{"formula": "InPd₂Sb", "sg": "P6̄m2, no. 187", "case": "substitutional magnesium on the indium site, substituted fraction x = 1/8", "xc": "DFT (PBEsol)", "mean density of states in a window of roughly ±0.4 eV centred on E_F [states/eV per atom]": 0.461}
{"formula": "WRb₂ClI₅", "sg": "I4mm, no. 107", "xc": "r2SCAN meta-GGA", "mean density of states in a window of roughly ±0.4 eV centred on E_F [states/eV per atom]": 0.790}
{"formula": "U2Pt2In", "sg": "P4/mbm", "case": "Cd substituting for In, 16.7% Cd", "xc": "HSE06 hybrid DFT", "remark": "not the ground state", "mean density of states in a window of roughly ±0.4 eV centred on E_F [states/eV per atom]": 0.542, "spin polarisation of the electronic states near the Fermi level [%]": 3.33, "cell spin magnetic moment [μB]": 27.06, "maximum spin magnetic moment on a single atom [μB]": 1.980}
{"formula": "ZnB₂CrO₆", "sg": "R3̄, no. 148", "case": "neutral vacancy on the boron sublattice, 40-site supercell", "xc": "r2SCAN meta-GGA", "mean density of states in a window of roughly ±0.4 eV centred on E_F [states/eV per atom]": 0.069, "spin polarisation of the electronic states near the Fermi level [%]": 97.68, "cell spin magnetic moment [μB]": 5, "maximum spin magnetic moment on a single atom [μB]": 1.878}
{"formula": "CaMg2LaAg4", "sg": "R-3m", "xc": "DFT-LDA", "mean density of states in a window of roughly ±0.4 eV centred on E_F [states/eV per atom]": 0.555}
{"formula": "Ge3SiC4", "sg": "Pm", "case": "neutral C-on-Ge antisite (1-fold site), 32-atom cell", "xc": "DFT (PBEsol)", "mean density of states in a window of roughly ±0.4 eV centred on E_F [states/eV per atom]": 0.233}
{"formula": "L10 AuCu", "sg": "P4/mmm", "case": "Sc substituting for Cu, 1 in 16", "xc": "vdW-DF3-opt1", "mean density of states in a window of roughly ±0.4 eV centred on E_F [states/eV per atom]": 0.314}
{"formula": "A15 PdV₃", "xc": "r2SCAN meta-GGA", "mean density of states in a window of roughly ±0.4 eV centred on E_F [states/eV per atom]": 1.258}
{"formula": "In₃Ni₂", "sg": "P3̄m1, no. 164", "case": "substitutional calcium on the indium site (6-fold site), substituted fraction x = 1/18", "xc": "OFR2", "mean density of states in a window of roughly ±0.4 eV centred on E_F [states/eV per atom]": 0.350}
{"formula": "RhV₈", "sg": "I4/mmm, no. 139", "xc": "r2SCAN meta-GGA", "mean density of states in a window of roughly ±0.4 eV centred on E_F [states/eV per atom]": 1.118}
{"formula": "NbSc₂Si₂", "sg": "P4/mbm, no. 127", "xc": "DFT-LDA", "mean density of states in a window of roughly ±0.4 eV centred on E_F [states/eV per atom]": 0.841}
{"formula": "Pt₃YP", "sg": "Pm, no. 6", "case": "substitutional selenium on the phosphorus site, substituted fraction x = 1/6", "xc": "DFT (PBEsol)", "mean density of states in a window of roughly ±0.4 eV centred on E_F [states/eV per atom]": 0.471}
{"formula": "NiPt₄Sr₂Ge₃", "sg": "P4̄m2, no. 115", "case": "substitutional gallium on the platinum site (site 2 of 3), 6.25% Ga doping", "xc": "DFT (PBEsol)", "mean density of states in a window of roughly ±0.4 eV centred on E_F [states/eV per atom]": 0.681}
{"formula": "Ba4TiRu3O12", "sg": "R-3m", "case": "K substituting for Ba (site 2 of 2), 1 in 8", "xc": "r2SCAN meta-GGA", "mean density of states in a window of roughly ±0.4 eV centred on E_F [states/eV per atom]": 0.284, "spin polarisation of the electronic states near the Fermi level [%]": -45.78, "cell spin magnetic moment [μB]": 8.999, "maximum spin magnetic moment on a single atom [μB]": 1.399}
{"formula": "B8 aluminum phosphide", "case": "substitutional silicon on the phosphorus site, substituted fraction x = 1/24", "xc": "r2SCAN meta-GGA", "mean density of states in a window of roughly ±0.4 eV centred on E_F [states/eV per atom]": 0.180}
{"formula": "Al₃CuRu", "sg": "I4mm, no. 107", "case": "neutral vacancy on the copper sublattice, 25-site supercell", "xc": "DFT (PBEsol)", "mean density of states in a window of roughly ±0.4 eV centred on E_F [states/eV per atom]": 0.269}